Computed values

formula	symmetry	system	method	remark	result
CH₂-bridged OSG (SiCOH) with CH₂ at 25% of the bridging sites (modeled as Si₃₂C₁₆O₄₈H₃₂)	-	reaction Si-O + CH3OH → Si-OCH3 + H-O of one molecule with one Si-O bond, for cleavage of one 1.63 Å bond selected for a low transition-state energy, where the attacked Si has 4 O neighbors and the departing O has 2 Si neighbors, with an Si–O–Si angle of 134°	r2SCAN+rVV10	not checked against measurements; the glass is a bond-switching model	pre-reactive complex energy relative to the separated reactants (free molecule and empty glass) -0.59 eV
V_O carrying 2 extra F atoms near the HfO₂/Ge(001) heterointerface	-	0.4 Å into the amorphous HfO₂ from interface 1, the upper (001) face of germanium against HfO₂	HSE06	one site in one model	total spin moment in charge state -2 0.00 μ_B
clean Ge(001) 2×1	-	reaction SnH4(g) → SnH3* + H* (dissociative adsorption; SnH3 goes to the Ge atom and H to the Sn atom) at neighbouring atoms of two dimers in one row (bare Ge and bare Sn), 2.56 nm² surface cell	rev-vdW-DF2//r2SCAN+rVV10	r2SCAN+rVV10 missed its lab check on barriers; a barrierless path may exist; a lower path may exist; may be too high, as neighbouring dimers tilt alike at a saddle	activation energy with respect to the adsorbed reactant 0.76 eV; transition-state energy relative to the separated reactants 0.36 eV; Ea,rev 0.29 eV
a free-standing (111) film of 6 cation layers cut from polar orthorhombic (Pca21) ZrO2	-	polar axis c, with 1 × (OH⁻ added on the positive face and H⁺ added on the negative face), doped with 1 Ti for Zr per 46 Å² cell, dopants in the middle layers	PBEsol on r2SCAN+rVV10 geometries	not checked against measurements	energy of solution of rutile TiO₂ with formation of monoclinic ZrO₂ 0.389 eV per Ti
normal Si-O bond in the near-interface region of SiO₂ on Si-strained Si₀.₇₅Ge₀.₂₅(001)	-	0.6 Å into the Si0.75Ge0.25 from interface 1, total charge 0, reaction: Si-O + HF → Si-F + H-O	HISS	one path at one site in one model; not checked against measurements	energy barrier from the initial state to the transition state 1.08 eV; Ea,rev 0.47 eV; reaction energy, ΔE 0.61 eV
SiH4 adsorbed on Si-terminated Mo3Si(110) precovered with 6.7 I per nm²	-	1.35 nm² cell	optB88-vdW//rev-vdW-DF2	the same calculation in rev-vdW-DF2 missed its lab check on clean surfaces; an adsorbed state may be short-lived	binding energy to the surface (negative if bound) -0.25 eV
surface step Ru(acac)3* → Ru(acac)2* + acac* on a slab of Ru(101̄5) carrying 5.9 preadsorbed NH per nm²	-	1.69 nm² cell, acac: acetylacetonate	optB88-vdW//rev-vdW-DF2	the same calculation in rev-vdW-DF2 missed its lab check on clean surfaces' barriers; the layer rearranges into a higher form than its reference, and a lower one may exist; the search may have missed a lower arrangement of the layer	energy barrier for the surface reaction from the adsorbed initial state 0.33 eV; apparent activation energy relative to the gas-phase reactant -2.29 eV
solid Y₂O₃	Ia-3	etch reaction 1/2 Y2O3(s) + 3 HCl(g) + 2 CH3CN(g) → YCl3(CH3CN)2(g) + 1.5 H2O(g)	HSE06-D3(BJ)//r2SCAN+rVV10	only r2SCAN+rVV10 has a lab check's verdict	overall reaction energy per atom removed -1.00 eV
amorphous Al2O3 between W(110) electrodes with 6.2 more O per nm²	-	Al atom (bonded to 5 O at 1.81 to 1.95 Å; bonded to the added O; 3.0 Å into the amorphous Al2O3 from the electrode's outer plane) at interstitial O (1.3 Å outside the electrode's outer plane) in a stack	LAK ΔSCF on r2SCAN geometries	atoms' shifts narrowly missed their lab check; one small model of the interface; the stack has a lower, rebuilt form; the oxide's binding energies are probably too high	Al 2p XPS peak position in binding energy (EF = 0, calibrated to one measured peak) 75.54 eV
m-zirconia	-	fluorine dopant on an oxygen site complexed with a magnesium dopant on a zirconium site, charge 0, spin 1/2, on the O site with 3 Zr at a mean 2.09 Å, about C1 symmetry, nucleus: Zr with 7 O at 2.03 to 2.26 Å, 2.2 Å from the atom with the most spin	DD-PBE0 on HSE06 geometries	this charge is never the stable one; the isotropic part is numerically unsure by about 3 MHz; the isotropic part lacks core polarization	isotropic component of the ⁹¹Zr hyperfine tensor 10.8 MHz
GaAs(100)-(2×2), ending in As dimers with one H each	-	C atom (in C5H16NSi, which has no bond to the surface; bonded to 3 H and Si; C-Si 1.86 Å) of reacted SiMe3(NMe2) (turned into C5H16NSi (with H from the slab, with no bond to the surface)), coverage = 0.78/nm2	r2SCAN ΔSCF on r2SCAN+rVV10 geometries	its lab check passed, but had no case like this; other products may be lower	C 1s core-level binding energy (CLBE, from the surface's pre-adsorption vacuum level, aligned to one measured peak) 290.86 eV
amorphous In-Zn oxide (In:Zn = 1:5)	-	Zn atom (bonded to 4 O; 3.52 Å from the defect) at interstitial H (charge -1; as a hydroxyl; nearest metals Zn at 2.0 Å, Zn at 2.3 Å, Zn at 2.5 Å, Zn at 2.5 Å and Zn at 2.8 Å)	r²SCAN	such values missed their lab check; a learned potential made the glass; it may ionize in a larger cell; metals trap two of the electrons, and in HSE06 such forms are almost never as stable as charge +1; the sign means little, as η is near 1	nuclear quadrupole coupling constant C_Q of ⁶⁷Zn 18.6 MHz; electric-field-gradient (EFG) asymmetry η 0.94
amorphous Nb2O5	-	reaction Nb-O + CH3OH → Nb-OCH3 + H-O of one molecule with one Nb-O bond, at one 3.39 Å bond picked for a low transition state, with the attacked Nb bonded to 5 O, and the leaving O to 2 Nb at angles of 113° and 134° to the bond	r2SCAN+rVV10	this method missed its lab check on reaction energies; a learned potential made the glass; other bonds change too; the search is unsure in glasses with a metal; the attacked bond doesn't fully break; counted from a lower form of the glass	product-state energy with the free molecule plus empty glass as the zero of energy (negative = more stable) -0.72 eV
a bilayer of PtSSe (Se-Pt-S from the bottom) on H-MoTe2 in AbA BaC stacking	-	sites lettered from the bottom, anions in capitals, strained to a common lattice	r2SCAN+rVV10	not checked against measurements	vertical distance between the nearest atomic planes of adjacent layers 3.366 angstrom; electrostatic potential offset between vacuum plateaus (top minus bottom) -835.9 mV; rigid-layer shear mode frequency 14.9 1/cm; interlayer breathing mode frequency in the rigid-layer approximation 25.5 1/cm; interlayer electron transfer (bottom to top) 3.47 ×10¹² cm⁻²
wurtzite aluminum nitride	-	titanium interstitial, 1 × 10^20 defects per cm^3, each with charge +2 and 2 unpaired electrons, no scattering by free carriers, mean over crystal directions	r2SCAN + T-matrix and Boltzmann transport	this method missed its lab check on dopants that give free carriers; the defect's scattering is probably a little low; leaves out scattering by the defect's spin or reorientation	relative decrease in lattice thermal conductivity κL at 300 K 56 %; 1/κ_defective − 1/κ_pristine at 300 K 3.7 m K/kW
OH-terminated α-Al₂O₃(0001) with 15.3 bridging OH nm⁻²	-	band of the rock of CH3 bonded to Si (mixed with the antisymmetric Si-C stretch of CH3 bonded to Si; the 3rd highest in wavenumber of 3 such; 2 modes per cell) at the reacting site before the step O-SiMe3* + TiCl4 → O-TiCl3* + SiMe3Cl (earlier: SiMe3(NMe2) binds at O-H and loses NMe2 as HNMe2), cell area 1.4 nm²	PBEsol	not checked against measurements; rough, from few k-points	absolute IR intensity A per cell (E ∥ surface, both directions summed) 40 km/mol
zinc blende ZnO with Sn on 2.08% of the cation sites and compensating vacancies on 2.08% of the cation sites	-	stress-free, one quasi-random Zn46SnO48 cell	r2SCAN+rVV10	not checked against measurements	a-axis lattice constant 4.549 angstrom
gaseous Ir(hfac)(NH2)2(CO)2	-	hfac: hexafluoroacetylacetonate	ωB97X-D3(BJ)	-	permanent electric dipole moment (μ) 1.37 D
NO adsorbed on Si-terminated CoSi2(111) precovered with 5.4 N per nm²	-	1.12 nm² cell	rev-vdW-DF2	the surface itself rearranges; the layer rearranges into a higher form than its reference, and a lower one may exist; the layer has a lower arrangement that the search missed; may include a further rebuilding of the surface; the layer is metastable	shortest N-Si distance (adsorbate N, surface Si) 1.85 angstrom; shortest N-Co distance (adsorbate N, surface Co) 2.04 angstrom; shortest O-Si distance (adsorbate O, surface Si) 1.75 angstrom; nitrogen–oxygen bond length in the adsorbate 1.47 angstrom
crystalline ZnSe (F-43m) containing 6.25 N_Se impurities per hundred Se sites (1.4×10²¹ cm⁻³)	-	periodic dopants in the neutral charge state, lattice vectors of the r2SCAN-relaxed undoped host, spin-orbit effects omitted	r²SCAN	not checked against measurements	calculated EC − EV of the undoped host 1.850 eV
O/Al(110) at a coverage of 4.4 atoms/nm²	-	recoil ejection of O from the surface, T = 0 K, cell area A = 0.90 nm², outward recoil ⊥ surface, outermost O bound to 2 substrate Al atoms	r²SCAN	-	mean length of its O–Al bonds with the surface prior to the kick 1.71 angstrom; Bader charge on the kicked O atom before the kick -1.64 e; mean partial charge from Bader analysis on the aluminum attached to it before momentum transfer 1.75 e
cubic carbon	Fd3̄m	argon interstitial, uncharged	r2SCAN + T-matrix and Boltzmann transport	this method missed its lab check	defect density required to reduce the lattice thermal conductivity by 10% at 300 K 1.5e+18 cm^-3; defect density required to reduce the lattice thermal conductivity by 50% at 300 K 2e+19 cm^-3
amorphous indium zinc oxide with an atomic In:Zn ratio of 1:3	-	In atom (neighbours O at 2.05, 2.12, 2.14, 2.18 and 2.24 Å; nearest metal Zn at 2.93 Å), melt-quench model no. 6, without defects	LAK ΔSCF on r2SCAN geometries	not checked against measurements; a learned potential made the glass	In 3d BE shift vs. mean In BE of the defect-free film -0.04 eV
loss of one H atom from adsorbed CH₃NH to the Pt(111) surface, leaving CH₃N* and H*	-	-	rev-vdW-DF2	this method missed its lab check	energy barrier for the surface reaction from the adsorbed initial state 1.08 eV